Calculated properties

PBEsol ΔSCF on r2SCAN+rVV10 geometries run on α-cristobalite SiO2(101) with 4.9 Q³ silanols/nm², C atom (in C6H18HfN3; bonded to 2 H, N and C; one of 2 alike) of the adsorbed product of the step O-Hf(NEtMe)3* + NH3 → O-Hf(NH2)(NEtMe)2* + HNEtMe (earlier: Hf(NEtMe)4 binds at O-H and loses NEtMe as HNEtMe), areal coverage of 0.61 per square nanometer (remark: not checked against measurements; the product may have lower forms) finished: core-level C 1s binding-energy shift (relative to C bonded to 2 H, N and C in gaseous Hf(NEtMe)4) = -0.18 eV
HSE06 on r2SCAN geometries run on low-density amorphous structure of InGaZnO4 at 5.24 grams per cubic centimetre, O atom (bonded to 2 In and 2 Zn; 3.10 Å from the defect) at interstitial H (charge -1; as H on metal; nearest metals In at 1.8 Å, In at 1.9 Å, Zn at 2.8 Å, Zn at 3.0 Å and Zn at 3.3 Å) (remark: such values missed their lab check; a learned potential made the glass; usually not the lowest form at this charge; includes a lasting rearrangement of the glass) finished: quadrupole coupling C_Q of ¹⁷O = -3.29 MHz
rev-vdW-DF2 run on CCHCHC(C)CCHO adsorbed on Ru(0001) (remark: this method missed its lab check) finished: formation energy (against CH4(g), H2O(g) and H2(g)) = 7.37 eV
LDA on r2SCAN+rVV10 geometries run on a free-standing (-111) film of 5 cation layers cut from monoclinic (P21/c) HfO2, with 1 H2O taken up on each face per 44 Å² cell (remark: the same calculation in r2SCAN+rVV10 missed its lab check) finished: surface energy (mean of both faces, relative to the crystal and free H2O at 0 K) = 0.71 J/m², energy change from the bare film (per H2O taken up, negative if favorable) = -1.856 eV